First-principles data

## Mg2P2Se6 (R-3), I on Se's site
r2SCAN+rVV10 with HSE06 band edges results
number of unpaired electrons in the +1 charge state: 0.00
number of unpaired electrons in the 0 charge state: 1
number of unpaired electrons in the -1 charge state: 0.00